First-principles data

With LDA, we obtain for a sheet of trigonal ordered PtSe$_{1.5}$Te$_{0.5}$ (space group P3m1) (1 layer) (remark: doubtful) a valence band maximum below the vacuum level of 4.92 eV.

With PBEsol, we obtain for the (0001) surface of tellurium-I (11.9 Å film) a valence band maximum below the vacuum level of 5.23 eV. In experiments on Te (P3121), the ionisation energy is 4.9 eV (photoemission threshold).

With PBEsol, we obtain for a sheet of monoclinic BiSbSeTe$_2$ (space group C2/m) (1 layer) a valence band maximum below the vacuum level of 5.12 eV.

Calculations on the (11$\bar{2}$0) surface of trigonal GaAlNAs (space group P3m1) (9.0 Å film) with r2SCAN yield a valence band maximum below the vacuum level of 4.96 eV.